Computed values

formula & symmetry & case & method & average volume per atom [Å^3/atom] \\
\hline
Ru$_2$CeAs$_2$ & I4/mmm, #139 & -1% equibiaxial strain in (001) & DFT-PBEsol & 17 \\